Calculated properties

Sb2Se3 (#12), holes in the valence band / HSE06 with spin–orbit coupling / absolute Seebeck coefficient S(T = 600 K) at doping level N = 1e+18 cm⁻³: 609 μV K⁻¹ / absolute Seebeck coefficient S(T = 600 K) at doping level N = 1e+19 cm⁻³: 416 μV K⁻¹ / absolute Seebeck coefficient S(T = 600 K) at doping level N = 1e+20 cm⁻³: 236 μV K⁻¹ / absolute Seebeck coefficient S(T = 600 K) at doping level N = 1e+21 cm⁻³: 104 μV K⁻¹